Formula & Symmetry & System & Method & Result \\
\hline
GeSi$_{3}$Ti$_{4}$ & Pmmm & - & PBEsol & longest distance from Si to its first shell of neighbours 2.862 Å \\
Ge$_{2}$O$_{8}$SiSn & P1 & (001) biaxial strain, ε = -0.75% & HSE06@PBE & calculated smallest direct gap 5.225 eV \\